- InAlP₂ (P-4m2) with 3.12% of the P sites occupied by Ge (6.8×10²⁰ cm⁻³), ordered alloy phase, periodic dopants in the neutral charge state, undoped r2SCAN lattice vectors, spin-orbit effects omitted: TASK on r2SCAN geometries (remark: not checked against measurements) magnetic moment per dopant atom 1 μB, magnetisation projected onto the Ge atom 0.23 μB, magnetic moment on the atoms neighboring Ge 0.10 μB
- zircon (ZrSiO₄), Hᵢ–V_O complex, charge state -2, total spin 1/2, approximate point group C1: DFT-HSE06 combined contribution of all hydrogen atoms to the net spin magnetisation 0.11 electrons, combined contribution of all oxygen atoms to the net spin magnetisation 0.20 electrons, combined contribution of all silicon atoms to the net spin magnetisation 0.07 electrons, combined contribution of all zirconium atoms to the net spin magnetisation 0.62 electrons
- step H₂* + F* → HF* + H* on Al/Rh-terminated RhAl(110) at a pre-existing F coverage of 9.9 per nm², supercell area of 1.01 nm²: optB88-vdW//rev-vdW-DF2 (remark: the same calculation in rev-vdW-DF2 missed its lab check on clean surfaces' barriers; the surface itself rearranges; it may split as it lands; the layer rearranges into a lower form than its reference; the layer has a lower arrangement that the search missed; the barrier may be too high, as the path starts above the reactants' lowest state; the search may have missed a lower arrangement of the layer; may include a further rebuilding of the surface; only an estimate, as no saddle converged) activation barrier with respect to the separately adsorbed reactants 1.30 eV
- lone chromium adatom on otherwise adsorbate-free β-Mo₂N(001): RPBE (remark: the same calculation in r2SCAN+rVV10 missed its lab check on barriers) minimum activation energy for surface diffusion by hopping 0.474 eV
- Mg substituting for Si at the coincidence interface of Si-terminated CoSi2(111) with N-terminated WC-type TaN(0001), most stable site, one solute atom per 0.86 nm², matched at 7:12 surface cells, rotated by 10.9°, TaN strained by -2.2% and -2.2%: DFT-r2SCAN (remark: an idealized interface, with no sites tried inside the TaN; a lower structure may exist; the clean interface may be only metastable) minimum Mg-N distance from the solute 1.98 Å, minimum Mg-Co distance from the solute 2.44 Å, minimum Mg-Si distance from the solute 2.64 Å, Bader charge of the Mg solute 1.67 e, volume of the Voronoi polyhedron around the Mg solute 11.4 Å³
- cubic Pt (platinum) [#225], vacancy-assisted diffusion of substitutional zinc on platinum sites, path: the lowest for long-range travel: DFT-PBEsol (remark: a rival form or path lies close; this method missed its lab check) activation volume for migration (positive when the barrier increases with pressure) 3.0 Å³, lowest slope of migration energy vs. tensile biaxial strain in the (111) plane among hop orientations -63 meV/%, strain derivative of the migration barrier for biaxial strain in the (111) plane (tensile positive), maximum over orientations -21 meV/%, lowest (signed) strain coefficient of the migration energy among orientations, under uniaxial tension along [100] -105 meV/%, largest (most positive) strain coefficient of the migration energy among orientations, under uniaxial tension along [100] 47 meV/%
- bare In0.5Ga0.5As(110), recoil ejection of In from the surface, kick 50° from the outward normal at a random open azimuth to the In atom, which has 3 In-As bonds to the surface and lies 0.71 Å below the highest atom, 1.46 nm² cell at 0 K: r2SCAN molecular dynamics (remark: not checked against measurements; may be off, as the trajectory didn't conserve energy well; it passes close to another atom; a weaker kick sends it skimming sideways, and might free it in the end; from the kinematics of one elastic head-on hit from behind, so not a sputtering threshold) minimum He ion energy needed to transfer the threshold recoil energy 72.6 eV, minimum Ne ion energy needed to transfer the threshold recoil energy 18.6 eV, minimum Ar ion energy needed to transfer the threshold recoil energy 12.3 eV, minimum Kr ion energy needed to transfer the threshold recoil energy 9.69 eV, minimum Xe ion energy needed to transfer the threshold recoil energy 9.49 eV, threshold electron energy for knock-on ejection 365 keV
- tetragonal SrTiO3 [I4/mcm], vanadium (V, which isn't a vacancy) on Ti's site, charge -1, spin 1, about C1 symmetry, nucleus: Ti with 6 O at 1.84 to 2.04 Å, 3.85 Å from the atom with the most spin: r2SCAN on HSE06 geometries (remark: some of the distortion may be the host's own) net spin within the atom's Voronoi cell 0.052 electrons
- Co(0001) surface carrying 19.0 adsorbed chlorine atoms per nm², with no termination before adsorption, removal of one surface atom as CoCl3(g), 0.63 nm² supercell: r2SCAN+rVV10 (remark: not checked against measurements; a lower structure may exist; a rebuilt layer, which a real surface needn't reach; an upper bound) energy of removal at the most favourable site found, using surface ligands where any are needed 2.52 eV
- gaseous RuH2Cl2, name: dichlorodihydridoruthenium: binary-encounter-Bethe (BEB) theory on G0W0 levels//ωB97X-D3(BJ) (remark: not checked against measurements) total electron-impact ionization cross section Q_ion(100 eV) 12.8 Å², total electron-impact ionization cross section Q_ion(200 eV) 10.1 Å², total electron-impact ionization cross section Q_ion(500 eV) 5.92 Å², total electron-impact ionization cross section Q_ion(1000 eV) 3.58 Å²
- beta-Ga2O3 [C2/m], Al on Ga's site next to Fe on Ga's site, charge +1, spin 2, on the Ga site with 6 O at a mean 2.00 Å and the Ga site with 6 O at a mean 2.00 Å, about C1 symmetry, nucleus: Fe with 6 O at 1.86 to 2.18 Å, part of the defect and with the most spin: r2SCAN on HSE06 geometries (remark: the ground state is unsure) net spin within the atom's Voronoi cell 3.447 electrons
- gallium zinc oxide (amorphous, 1 Ga per 1 Zn), Ga atom (bonded to 4 O; 3.71 Å from the defect) at an O vacancy holding one H (charge -1; as H on metal; the missing O was bonded to 2 Ga and 1 Zn; nearest metals Ga at 1.2 Å, Ga at 1.8 Å, Zn at 2.1 Å, Ga at 3.4 Å and Ga at 3.7 Å): LAK on r2SCAN geometries (remark: such values missed their lab check; a learned potential made the glass; metals trap two of the electrons) quadrupole interaction constant C_Q of the ⁷¹Ga nucleus 15.4 MHz